DFT results

r2SCAN+U shifted to the HSE06 gap run on Fe2Ti3V(PO4)6 [No. 1] finished: computed optical absorption onset relative to Eg = 0.00 eV, absorption threshold for vertical transitions at α = 10 μm⁻¹ = 1.60 eV, direct optical absorption coefficient α at λ = 589 nm = 0.00 per μm, limiting efficiency of a 0.5-micrometre-thick solar cell based on the direct absorption spectrum = 16.3 %